Q: What does r2SCAN+rVV10 give for polar orthorhombic (Pca21) Hf0.5Zr0.5O2 with N on 1.56% of the anion sites and F on 1.56% of the anion sites (fully relaxed Hf16Zr16O62NF supercell, one special quasi-random structure)?
A: The average clamped static dielectric constant is 22.6, the static dielectric constant along the long a axis at fixed strain is 19.9, the clamped static relative permittivity along b is 24.1 and the static dielectric constant parallel to the polarization axis c at constant strain is 23.8.

Task: estimate the scalar-relativistic PBE0 result for an isolated pair of neutral Na and Zn atoms (lowest electronic state found, relative to the separate atoms) (remark: not checked against measurements).
Answer: interaction energy at a separation of 0.45 Å 892.5 eV, interaction energy at a separation of 0.5 Å 655.7 eV, interaction energy at a separation of 0.6 Å 376.9 eV, interaction energy at a separation of 0.7 Å 231.6 eV, interaction energy at a separation of 0.8 Å 143.3 eV and interaction energy at a separation of 0.9 Å 87.37 eV

Task: estimate the r2SCAN+rVV10 result for MeOH adsorbed on bare TiN(100) (coverage 0.86 per nm², intact) (remark: the program warned about an electronic state).
Answer: closest bonding distance of adsorbate O to surface Ti 2.25 Å, largest change in C-O bond length on adsorption 0.012 Å, largest change in O-H bond length on adsorption 0.008 Å and largest change in C-H bond length on adsorption -0.004 Å

Task: estimate the DD-RSH-CAM result for Ru replacing Y in YAl3N4 (space group Cm) (ordered phase of the alloy) (remark: less sure for a partly filled d or f shell).
Answer: (2+/1+) thermodynamic transition level above the valence band edge 1.45 eV, (2+/1+) thermodynamic transition level below the conduction band edge 2.82 eV, (1+/0) thermodynamic transition level above the valence band edge 2.53 eV, (1+/0) thermodynamic transition level below the conduction band edge 1.74 eV, (0/1-) thermodynamic transition level above the valence band edge 3.21 eV and (0/1-) thermodynamic transition level below the conduction band edge 1.05 eV